First-principles data

At the rev-vdW-DF2 level, the band of the antisymmetric deformation of CH3 bonded to C (6 modes per cell) at the reacting site after the step O-HfCl3* + tBuOH → O-HfCl2(OtBu)* + HCl (earlier: HfCl4 binds at O-H and loses Cl as HCl) on α-cristobalite SiO2(101) with 4.9 single silanols per nm² (1.6 nm² cell) (remark: not checked against measurements; the product may have lower forms) shows an integrated IR absorption intensity per cell, polarised along the surface normal of 7.0 km/mol.